Calculated properties

Ta2MoWN4 in Amm2 by r2SCAN → avg. distance from Ta to its 6 NNs 2.202 Å
La2TaNbO8 in Cm by r2SCAN → avg. distance from Ta to its 6 NNs 1.989 Å, avg. distance from Nb to its 6 NNs 1.992 Å
TaNb2S6 in Cm by r²SCAN+D3(BJ) → avg. distance from Ta to its 6 NNs 2.462 Å, avg. distance from Nb to its 6 NNs 2.474 Å
LiTa2NbO8 in C2 by r2SCAN → avg. distance from Ta to its 6 NNs 1.998 Å, avg. distance from Nb to its 6 NNs 2.018 Å
ordered Ta0.5Nb2.5N5 in Cm by r2SCAN → avg. distance from Ta to its 6 NNs 2.086 Å, avg. distance from Nb to its 6 NNs 2.091 Å
CuTaO3 in C2/m by HSE06 → avg. distance from Ta to its 6 NNs 2.002 Å